* SbNbF8 (Cmmm, orthorhombic): PET-MAD-S 1.6 (machine-learned potential) (remark: doubtful: it includes the strain energy of another functional's geometry) E_f -2.86 eV atom⁻¹
* HfSnS2Se2, sheet: MS2 (remark: doubtful: it includes the strain energy of another functional's geometry) E_f -0.94 eV atom⁻¹